Calculations on a W vacancy (in the electrode's outer plane; nearest its centre are O at 2.1 Å, O at 2.5 Å and W at 2.7 Å) in a stack of W(110)/a-SiO₂/W(110) stack with 1.8 extra O atoms per nm² with PBEsol on r2SCAN geometries (remark: atoms' shifts narrowly missed their lab check; one small model of the interface; the stack has a lower, rebuilt form) yield an initial-state W 4f core-electron binding energy shift (ΔCEBE) induced by the defect on one atom lying 3.1 Å from its centre, the lower in value of 2 classes at that radius of -0.12 eV, an initial-state W 4f core-level shift (CLS) in binding energy due to the defect for a single atom at 3.1 Å from its centre (higher in value of 2 inequivalent sites there) of 0.12 eV, a defect-induced initial-state W 4f binding-energy shift averaged over 2 atoms 3.2 Å from the defect center of -0.15 eV, an initial-state Si 2p binding energy shift due to the defect, for a single atom 3.2 Å from the defect centre of -0.14 eV, an initial-state O 1s binding energy shift due to the defect, for a single atom 3.3 Å from the defect centre of -0.25 eV and an initial-state Si 2p binding energy shift due to the defect, for a single atom 3.4 Å from the defect centre of -0.21 eV.
Calculations on Ag on C's site in C (space group Fd-3m) (net spin 2 μB at charge -1 and 1 μB at charge -2) with HSE (remark: the spin is unsure; such energies were too low in their lab check) yield a classical (Franck-Condon) emission energy for radiative electron capture at charge -1 of 0.79 eV, a vertical electron photoionization energy of the defect in charge state -2 of 1.03 eV, a vertical emission energy for radiative hole capture at charge state -2 of 4.27 eV and a vertical photoionisation energy for hole release from charge state -1 of 4.50 eV.